Task: estimate the rVV10 result for 1T-platinum disulfide (P3̄m1, #164) (ε_biax = +3% in the (101̄0) plane).
Answer: theoretical band-gap energy 0.32 eV
When unstrained PtS2 (P-3m1) is measured, the band gap is 0.95 eV.

Task: estimate the PBEsol+D3 result for CsRb2Au3P2 (R-3m).
Answer: theoretical band-gap energy 1.17 eV

Task: estimate the DD-RSH-CAM+SOC result for rhombohedral barium hexafluorostannate (BaSnF₆) (R3̄m, #166) (-1% [112̄0] uniaxial strain).
Answer: theoretical band-gap energy 11.87 eV

Q: What does r2SCAN give for tetragonal CrLi₈ (I4/mmm, #139)?
A: The theoretical band-gap energy is 0.00 eV.

Task: estimate the LDA (VWN) result for Ir2CoNi (C2/m) (+1.5% uniaxial strain along [100]).
Answer: theoretical band-gap energy 0.00 eV

Q: What does HISS give for tetragonal La₂NiCuC (P4/mmm, #123) (cell parameters taken from La₂NiZnC)?
A: The theoretical band-gap energy is 0.00 eV.

Task: estimate the r²SCAN+rVV10 result for orthorhombic Mg₂NiGa₃ (Pmm2, #25).
Answer: theoretical band-gap energy 0.00 eV

Q: What does sX-LDA give for Ga3VO7 (R3m) (+1% biaxial strain in the (11-20) plane)?
A: The theoretical band-gap energy is 4.97 eV.

Q: What does CAM-B3LYP give for rhombohedral HgZn₄SSe₄ (R3m, #160)?
A: The theoretical band-gap energy is 3.64 eV.

Q: What does WC give for orthorhombic Ba₂ZnAs₂ (Ibam, #72)?
A: The theoretical band-gap energy is 0.53 eV.

Task: estimate the r2SCAN result for orthorhombic ordered Ga₀.₅Al₀.₅Sb (Pmm2, #25).
Answer: theoretical band-gap energy 0.97 eV

Q: What does HSE06 give for trigonal ZrGe₂O₆ (P3̄1m, #162)?
A: The theoretical band-gap energy is 5.34 eV.